First-principles data

Calculations on β-zinc tetraborate with M11-L yield a calculated largest gap near E_F of 5.734 eV and a calculated HOMO-LUMO gap of 5.734 eV.